First-principles data

Calculations on CrGaO3 in R32 (+2.25% biaxial strain in the (0001) plane, other dimensions held) with PBEsol yield a highest spin moment of any atom of 2.679 μ_B, an elastic strain energy of 15.12 meV per atom and a mean biaxial stress (tension positive) of 11.17 GPa.
Calculations on Mn2SeTe in No. 187 (lattice fixed to that of Mn2STe) with HSE06 yield a highest spin moment of any atom of 4.314 μ_B.
With r2SCAN, we obtain for Ag4Cr3NiO8 in No. 10 a highest spin moment of any atom of 2.860 μ_B.
Calculations on Cs2CuNiF6 in P4/mmm with PBE+U yield a highest spin moment of any atom of 1.850 μ_B.